Simulation summary

## Mo [Im-3m, cubic], self-supporting film (orientation (100), thickness 1.73 nm), thickness of 11 atomic planes
r2SCAN meta-GGA results
geometry-optimised interlayer separation (layers 1 and 2 from the top): 1.377 angstrom
geometry-optimised interlayer separation (layers 2 and 3 from the top): 1.629 angstrom
geometry-optimised interlayer separation (layers 3 and 4 from the top): 1.551 angstrom

## gaseous NbS, name: niobium monosulfide
B2GP-PLYP-D3(BJ)//ωB97X-D3(BJ) results
remark: the doublet is spin-contaminated, so the true gap may differ much
electronic energy difference E(doublet) − E(quartet): 0.40 eV

## electron-attachment-induced fragmentation of vapor-phase NbFCl into NbCl⁻ and neutral F
CCSD(T)//ωB97X-D3(BJ) results
remark: not checked against measurements; a ground state's spin is unsure
thermochemical onset at 0 K: 5.50 eV

## isolated neutral Be–La atom pair, lowest electronic state found, relative to the separated-atom limit
scalar-relativistic r²SCAN results
remark: not checked against measurements; r2SCAN's free La atom has a configuration that isn't the lowest in CCSD(T)
interaction energy at a separation of 2.2 Å: -0.521 eV
interaction energy at a separation of 2.4 Å: -0.922 eV

## bare Ru(0001), reaction [C5H7N2]* + Ru(tmm)(CO)3 → [C5H7N2]Ru(tmm)(CO)2* + CO (Ru(tmm)(CO)3 = tricarbonyl(trimethylenemethane)ruthenium) at a full inhibitor layer of 1,3-dimethylimidazol-2-ylidene (bound by IMe → C5H7N2* + ½ H2; 3.8 per nm²), 1.57 nm² cell, gas at 10 Pa
transition-state theory on optB88-vdW//r²SCAN+rVV10 results
remark: not checked against measurements; from a constrained structure, not a true saddle; the final products' energy is unknown; with estimated vibrations
log10 of net reaction events per site per second at 150 °C, disregarding competing reactions: -46.8
log10 of net reaction events per site per second at 250 °C, disregarding competing reactions: -38.1
log10 of net reaction events per site per second at 350 °C, disregarding competing reactions: -32.2

## gas-phase dissociative ionization e⁻ + TiF4(NHMe2) → TiF3(NHMe2)⁺ + F + 2 e⁻
B2GP-PLYP-D3(BJ)//ωB97X-D3(BJ) results
remark: not checked against measurements
thermochemical onset at 0 K: 12.18 eV

## tris(N,N'-diisopropylformamidinato)indium adsorbed on α-cristobalite SiO2(101) with 4.9 single silanols per nm², molecularly adsorbed at 0.61 per nm²
r²SCAN+rVV10 results
surface distortion energy: 0.21 eV
deformation energy of the adsorbate: 0.39 eV
interaction energy of the deformed adsorbate and surface: -1.67 eV
nonlocal dispersion contribution to the adsorption energy: -0.80 eV

## elementary step SiBr3N(CH3)2* → N(CH3)2* + SiBr3* over the Si termination of C49-TiSi2(021) indexed with a < c < b
harmonic transition-state theory on rev-vdW-DF2 results
remark: this method missed its lab check on barriers; only an estimate, as no saddle converged
base-10 logarithm of the forward reaction rate constant in s⁻¹ at 200 °C: -1.0
base-10 logarithm of the forward reaction rate constant in s⁻¹ at 300 °C: 1.4
base-10 logarithm of the forward reaction rate constant in s⁻¹ at 400 °C: 3.2
log10 of the backward rate constant in site⁻¹ s⁻¹ at 300 °C and unit coverages: -6.0
log10 of the reactive sticking probability at 300 °C: -10.9

## free-standing brookite TiO2 nanosheet with (001) faces and 6 cation layers, Miller indices referred to a 9.2 × 5.4 × 5.1 Å cell, 2 NH3 adsorbed per 50 Å² surface cell on each side
r²SCAN+rVV10 results
remark: not checked against measurements
percentage change from bulk in the separation of cation layers 1 and 2 (labelled from the surface inwards, mean of upper and lower faces): -0.4 %
percentage change from bulk in the separation of cation layers 2 and 3 (labelled from the surface inwards, mean of upper and lower faces): 0.3 %
percentage change from bulk in the separation of cation layers 3 and 4 (labelled from the surface inwards, mean of upper and lower faces): -0.6 %

## Ti substituting for one Al atom at a depth of 1.1 Å in Al-terminated Al3Ti(110)
RPBE on rescaled rev-vdW-DF2 geometries results
remark: the same calculation in rev-vdW-DF2 missed its lab check on pure metals
substitution energy E_sub (Ti on the Al site, elemental solid reference states): 0.30 eV
segregation energy E_seg with respect to the same type of site at a depth of 4.0 Å (negative if this site is favoured): 0.00 eV

## gas-phase dissociative ionization e⁻ + WCp(CO)2 → WCp(CO) + CO⁺ + 2 e⁻
ωB97M-V//ωB97X-D3(BJ) results
remark: not checked against measurements; a ground state's spin is unsure
thermochemical onset at 0 K: 16.57 eV

## gaseous Ru(CO)(PMe3)⁺, doublet, cation of: carbonyl(trimethylphosphine)ruthenium
ωB97X-D3(BJ) results
Ru–C distance (center to ligand): 1.823 angstrom
distance between the ruthenium and phosphorus atoms: 2.226 angstrom
angle C-Ru-P: 87 degrees

## amorphous In-Ga-Zn oxide (In:Ga:Zn = 2:2:1), O atom (bonded to 1 In and 2 Ga at 1.80 to 2.14 Å), defect-free, quenched sample 6
HSE06 on r²SCAN geometries results
remark: such values missed their lab check; a learned potential made the glass
¹⁷O quadrupolar coupling constant C_Q: 5.44 MHz

## amorphous In-Ga-Zn-O (In:Ga:Zn = 5:1:3), In atom (neighbours O at 2.13, 2.13, 2.17, 2.23, 2.30 and 2.51 Å; nearest metal In at 3.16 Å; 5.2 Å from the defect) at an O vacancy (charge +1; the missing O was bonded to 4 In; nearest metals In at 2.0 Å, In at 2.4 Å, In at 2.6 Å, In at 2.6 Å and Zn at 3.3 Å)
LAK on r²SCAN geometries results
remark: a learned potential made the glass; it may ionize in a larger cell
s-channel spin population in the atom's projector augmented-wave sphere: 0.004 electrons
p component of the local spin magnetization in the PAW sphere: 0.001 electrons
nd↑ − nd↓ in the atom's PAW sphere: 0.000 electrons

## HfCp2Cl2 adsorbed on Si(100)-(2×1), with one OH and one H on each dimer, and every OH on the same side of the row, molecularly adsorbed at 0.85 per nm²
ωB97M-V//r²SCAN+rVV10 results
remark: not checked against measurements
adsorption energy (negative if bound): -0.96 eV

## 180° domain wall on the (10-10) plane in wurtzite CdSe, zigzag polarity inversion boundary (IDB*)
r²SCAN+rVV10 results
remark: not checked against measurements; small changes of the gap are unreliable
calculated energy band gap (of a single domain, on the supercell's k-mesh): 1.09 eV
calculated energy band gap (with the walls, on the supercell's k-mesh): 1.12 eV
ΔE_VBM relative to a single domain: 0.00 eV
conduction band minimum relative to that of a single domain: 0.03 eV

## isolated neutral Ag–Au atom pair, lowest electronic state found, relative to the separated-atom limit
scalar-relativistic Hartree-Fock results
remark: not checked against measurements
interaction energy at a separation of 0.4 Å: 8243.2 eV
interaction energy at a separation of 0.45 Å: 5733.2 eV
interaction energy at a separation of 0.5 Å: 4112.1 eV
interaction energy at a separation of 0.6 Å: 2270.0 eV
interaction energy at a separation of 0.7 Å: 1306.7 eV
interaction energy at a separation of 0.8 Å: 767.6 eV

## regular Si-Si bond with added H near the interface of Si4O5N2 on Si(001), 1.0 Å from interface 1 on the Si side
HSE06 hybrid DFT results
remark: one site in one model; the passivant doesn't stay bonded at the defect; not checked against measurements
binding energy Eb (> 0 if bound) with respect to the H interstitial 5.5 Å deep in Si, for EF at the Si VBM: 0.97 eV
hydrogen binding energy relative to its interstitial position 5.5 Å into the silicon (Fermi energy at the centre of the Si band gap, positive if favourable): 0.97 eV

## a-InGaZnO4 (cooled at 3 K/ps) with interstitial O, at a site where it rests at charge 0 as a peroxide ion, with O bonded to Zn at 1.97 Å, Ga at 2.11 Å, In at 2.29 Å, and O bonded to Zn at 2.08 Å, Zn at 2.14 Å
DD-PBE0 results
remark: a learned potential made the glass; not checked against measurements, and a related check on crystals missed; one site in one model; includes a lasting rearrangement of the glass
Ec − ε(0/-2): 1.45 eV
ε(0/-2) − Ev: 2.07 eV

## ethylenediamine-assisted hydrolysis of the Si–N bond in the silicon nitride cluster model Si(NH2)3-NHSiH3 in aqueous solution, 3 extra explicit H2O, [etchant] = 1 M, associative pathway
LC-ωPBE-D3(BJ)/SMD//B3LYP-D4 results
remark: this method missed its lab check
ΔG(separated reactants → reactant complex) at 25 °C: 14.9 kJ/mol
Gibbs energy of activation Δ‡G for TS1 measured from the isolated reactants (formation of the Si-O bond, 25 °C): 65.5 kJ/mol
relative Gibbs energy of intermediate 1 (adduct, 25 °C, separated reactants = 0): 58.9 kJ/mol
Gibbs free energy of the second transition state (H transfer) relative to the separated reactants at 25 °C: 57.8 kJ/mol
relative Gibbs energy of the adduct INT2 (25 °C, separated reactants as zero): 57.1 kJ/mol
free energy of the H-transfer transition state TS3 relative to the isolated reactants at 25 °C: 52.4 kJ/mol

## BAs [F-43m, cubic], twin lamella with a thickness of 3d (d = interplanar spacing) on (111), both interfaces combined
LDA on r²SCAN geometries results
remark: not checked against measurements
planar fault energy: -0.7 mJ/m²

## 4H-SiC, F_C-Va_Si associate, 4H structure, net charge -1, Cs-symmetric geometry
PBEsol at r²SCAN's lattice results
mean F–Si distance (defect F to 2 Si neighbours): 1.933 angstrom

## gas-phase dissociation Ga(CH2SiMe3)Cl2⁺ → GaCl2 + CH2SiMe3⁺ (rearranged)
ωB97M-V//ωB97X-D3(BJ) results
remark: not checked against measurements
0 K dissociation energy: 0.21 eV

## β-Si3N4(0001) with 6.0 NH2 and 6.0 NH per nm², etch step (*N)2(*NH)Si(CF3) + H2O(g) → (*N)2Si(CF3)(OH) + *NH2 (H2O breaking the Si-N back bond (to *NH)), 1.50 nm² cell
r²SCAN+rVV10 results
zero-point correction to the activation barrier from the adsorbed state: -0.01 eV
ZPVE correction to the saddle-point energy relative to isolated reactants: 0.09 eV
zero-point energy change upon adsorption prior to reaction: 0.1 eV
ZPE(product) − ZPE(separated reactants): 0.10 eV